Simulation summary

EtNH2 adsorbed on bare Mo(110), molecular adsorption, coverage 0.89 nm⁻²
functional: r2SCAN+rVV10
Bader charge on the adsorbate (net, positive for electron loss): 0.04 e
adsorbate-induced work function change: -0.93 eV

Ru(CO)4 adsorbed on Ru/Si-terminated CsCl-type RuSi(110) precovered with 10.3 H per nm², 0.97 nm² cell
functional: rev-vdW-DF2
remark: the layer rearranges into a higher form than its reference, and a lower one may exist; it may split as it lands
Bader charge on the adsorbate (net): -0.52 e
change in work function due to adsorption: 0.24 eV
highest adsorbate normal-mode frequency (harmonic approximation): 2025 cm⁻¹

O₂ on C₂H₅/Ru(101̄5) at a precoverage of 5.9 C₂H₅/nm², A = 1.35 nm²
functional: rev-vdW-DF2
remark: it may split as it lands; the layer has a lower arrangement that the search missed; the search may have missed a lower arrangement of the layer
Bader charge on the adsorbate (net): -0.97 e
change in work function due to adsorption: 0.06 eV
highest adsorbate normal-mode frequency (harmonic approximation): 627 cm⁻¹

Si₂Cl₆ adsorbate on a substrate-free MoS₂ monolayer, molecular adsorption, coverage 0.72 nm⁻²
functional: r2SCAN+rVV10
Bader charge on the adsorbate (net, positive for electron loss): -0.01 e
adsorbate-induced shift of the vacuum level: -0.06 eV

C₂H₆ adsorbed on Si(100)-(2×1) with one OH and one H per dimer, all OH on the same side of the row, molecular adsorption, coverage 0.85 nm⁻²
functional: r2SCAN+rVV10
Bader charge on the adsorbate (net, positive for electron loss): 0.00 e
adsorbate-induced shift of the vacuum level: -0.05 eV

CH₂CCCHCHCH adsorbed on the Rh (211) facet
functional: rev-vdW-DF2
Bader charge on the adsorbate (net): -0.66 e
work function shift on adsorption at 1 adsorbate per 1.07 nm²: -0.58 eV
highest adsorbate normal-mode frequency (harmonic approximation): 3076 cm⁻¹

SiCl₂I(ads) on NbSi₂(101̄2) with Si termination
functional: rev-vdW-DF2
Bader charge on the adsorbate (net): -0.46 e
work function shift on adsorption at 1 adsorbate per 1.53 nm²: 0.19 eV
highest adsorbate normal-mode frequency (harmonic approximation): 476 cm⁻¹

F adatom on NH₂/H-terminated GaN(101̄0) (one NH₂ per top Ga, one H per top N), at an adsorbate coverage of 1.01 per square nanometre
functional: r2SCAN+rVV10
remark: at best metastable, as a reacted form is lower in r2SCAN+rVV10
Bader charge on the adsorbate (net, positive for electron loss): -0.83 e
adsorbate-induced shift of the vacuum level: 0.24 eV
adsorbate spin magnetic moment from Hirshfeld partitioning (absolute value): 0.00 μ_B

PH3 adsorbed on bare TiN(100), coverage 0.86 per nm², intact
functional: r2SCAN+rVV10
remark: the program warned about an electronic state
Bader charge on the adsorbate (net, positive for electron loss): -0.01 e
adsorbate-induced work function change: -0.31 eV

Ti(CH3)Cl adsorbed on Si-terminated C49-TiSi2(021) (axes a < c < b)
functional: rev-vdW-DF2
Bader charge on the adsorbate (net): 0.04 e
work function shift on adsorption at 1 adsorbate per 1.36 nm²: -0.01 eV
highest adsorbate normal-mode frequency (harmonic approximation): 2999 cm⁻¹

adsorbed aniline on the bare (111) surface of platinum, molecular adsorption, coverage 0.94 nm⁻²
functional: r2SCAN+rVV10
Bader charge on the adsorbate (net, positive for electron loss): 0.30 e
adsorbate-induced work function change: -1.56 eV

SiMe3Cl adsorbed on amorphous SiO2 with 2.1 OSiMe3 and 2.1 OH per nm², molecular adsorption, coverage 0.69 nm⁻²
functional: r2SCAN+rVV10
remark: one small patch, and a learned potential made the glass
Bader charge on the adsorbate (net, positive for electron loss): 0.02 e
adsorbate-induced shift of the vacuum level: 0.01 eV

CH2CCH adsorbed on Si-terminated hexagonal MoSi2(10-11)
functional: rev-vdW-DF2
Bader charge on the adsorbate (net): -1.70 e
work function shift on adsorption at 1 adsorbate per 1.07 nm²: -0.32 eV
highest adsorbate normal-mode frequency (harmonic approximation): 3107 cm⁻¹

AlH(Me-amd) adsorbed on Al-terminated RuAl(100), Me-amd: N,N'-dimethylacetamidinate
functional: rev-vdW-DF2
remark: some starts fell apart, so it may be short-lived
Bader charge on the adsorbate (net): -1.20 e
work function shift on adsorption at 1 adsorbate per 1.07 nm²: -0.56 eV
highest adsorbate normal-mode frequency (harmonic approximation): 3052 cm⁻¹

trisilylamine adsorbed on bare θ-TaN(0001), ending in Ta, molecular adsorption, coverage 1.12 nm⁻²
functional: r2SCAN+rVV10
remark: the surface is metastable, as it has a lower form; at best metastable, as a reacted form is lower in r2SCAN+rVV10
Bader charge on the adsorbate (net, positive for electron loss): -2.40 e
adsorbate-induced work function change: -0.33 eV

CoCp adsorbed on Co/Si-terminated CoSi2(110)
functional: rev-vdW-DF2
Bader charge on the adsorbate (net): -0.74 e
work function shift on adsorption at 1 adsorbate per 1.21 nm²: -0.70 eV
highest adsorbate normal-mode frequency (harmonic approximation): 3120 cm⁻¹

AlMe3 adsorbed on 4H-SiC(0001), with one H on each top Si atom, molecular adsorption, coverage 1.02 nm⁻²
functional: r2SCAN+rVV10
Bader charge on the adsorbate (net, positive for electron loss): -0.01 e
adsorbate-induced shift of the vacuum level: 0.19 eV

InCl₃(ads) on clean Ir(111), molecular adsorption, coverage 0.98 nm⁻²
functional: r2SCAN+rVV10
remark: at best metastable, as a reacted form is lower in r2SCAN+rVV10
Bader charge on the adsorbate (net, positive for electron loss): -0.22 e
adsorbate-induced work function change: 0.46 eV

atomic I adsorbed on Al/Sc-terminated Al3Sc(111) precovered with 13.8 Al per nm², A = 1.16 nm²
functional: rev-vdW-DF2
Bader charge on the adsorbate (net): -0.68 e
change in work function due to adsorption: 0.11 eV
highest adsorbate normal-mode frequency (harmonic approximation): 94 cm⁻¹

atomic N on the bare (110) face of rutile SnO₂, at an adsorbate coverage of 0.78 per square nanometre
functional: r2SCAN+rVV10
remark: the gap nearly closes, so it's sensitive to the cell and method; at best metastable, as a reacted form is lower in r2SCAN+rVV10
Bader charge on the adsorbate (net, positive for electron loss): 0.12 e
adsorbate-induced shift of the vacuum level: -0.35 eV
adsorbate spin magnetic moment from Hirshfeld partitioning (absolute value): 1.50 μ_B

SiH₃SiH₂ on Co/Si-terminated CoSi(100) in the presence of preadsorbed silicon (12.8 × 10¹⁴ atoms/cm²), A = 1.17 nm²
functional: rev-vdW-DF2
Bader charge on the adsorbate (net): 0.01 e
change in work function due to adsorption: -0.01 eV
highest adsorbate normal-mode frequency (harmonic approximation): 2149 cm⁻¹

β-phase Si₃N₄(0001) with 6.0 NH₂ and 6.0 NH per square nanometre and W(CO)₆ adsorbed on it, molecular adsorption, coverage 0.67 nm⁻²
functional: r2SCAN+rVV10
remark: at best metastable, as a reacted form is lower in r2SCAN+rVV10
Bader charge on the adsorbate (net, positive for electron loss): -0.03 e
adsorbate-induced shift of the vacuum level: 0.10 eV

HNMe2 adsorbed on hydroxylated α-Al2O3(0001), with 15.3 bridging OH per nm², molecular adsorption, coverage 0.73 nm⁻²
functional: r2SCAN+rVV10
Bader charge on the adsorbate (net, positive for electron loss): 0.02 e
adsorbate-induced shift of the vacuum level: -0.09 eV

Si(nPr)Cl3 adsorbed on Si0.5Ge0.5(100)-(2×1), with one H on each dimer atom, molecular adsorption, coverage 0.82 nm⁻²
functional: r2SCAN+rVV10
remark: one random arrangement of the alloy
Bader charge on the adsorbate (net, positive for electron loss): -0.03 e
adsorbate-induced shift of the vacuum level: -0.16 eV

SiN(CH₃)₂ adsorbed on the W (110) facet
functional: rev-vdW-DF2
Bader charge on the adsorbate (net): -0.15 e
work function shift on adsorption at 1 adsorbate per 1.14 nm²: -0.61 eV
highest adsorbate normal-mode frequency (harmonic approximation): 3007 cm⁻¹

C₂H₅* on Si-terminated IrSi(011) (setting with b < a < c)
functional: rev-vdW-DF2
Bader charge on the adsorbate (net): -0.62 e
work function shift on adsorption at 1 adsorbate per 1.57 nm²: -0.11 eV
highest adsorbate normal-mode frequency (harmonic approximation): 2995 cm⁻¹

CuO(cod) adsorbed on Cu(111), cod: 1,5-cyclooctadiene
functional: rev-vdW-DF2
Bader charge on the adsorbate (net): -0.46 e
work function shift on adsorption at 1 adsorbate per 1.41 nm²: -1.04 eV
highest adsorbate normal-mode frequency (harmonic approximation): 3031 cm⁻¹

CH3C(C)N adsorbed on Al-terminated Al3Ta(110)
functional: rev-vdW-DF2
Bader charge on the adsorbate (net): -2.88 e
work function shift on adsorption at 1 adsorbate per 1.4 nm²: -0.23 eV
highest adsorbate normal-mode frequency (harmonic approximation): 3040 cm⁻¹

CH₃CH(CH₃)NC(CH₃)NC(CH₂)CH₃ on Al-terminated θ-CuAl₂(001)
functional: rev-vdW-DF2
Bader charge on the adsorbate (net): -2.44 e
work function shift on adsorption at 1 adsorbate per 1.83 nm²: -0.52 eV
highest adsorbate normal-mode frequency (harmonic approximation): 3042 cm⁻¹

H₂S adsorption on chlorinated rutile-phase TiO₂(110) (2.6 Cl_t and 2.6 Cl_br per nm²), molecular adsorption, coverage 0.87 nm⁻²
functional: r2SCAN+rVV10
Bader charge on the adsorbate (net, positive for electron loss): 0.10 e
adsorbate-induced shift of the vacuum level: -0.25 eV

Mo(CO)₆ on an initially clean (111) surface of Cu₂O, molecular adsorption, coverage 0.81 nm⁻²
functional: r2SCAN+rVV10
remark: partly dissociated, with a bond stretched by over 18%; a bond of the surface opens
Bader charge on the adsorbate (net, positive for electron loss): 0.10 e
adsorbate-induced shift of the vacuum level: 0.07 eV

acetylacetone (enol) adsorbed on hydroxylated monoclinic ZrO2(-111), with 4.5 bridging OH per nm², coverage 0.75 per nm², intact
functional: r2SCAN+rVV10
remark: at best metastable, as a reacted form is lower in r2SCAN+rVV10; a bond of the surface opens
Bader charge on the adsorbate (net, positive for electron loss): -0.18 e
adsorbate-induced shift of the vacuum level: -0.32 eV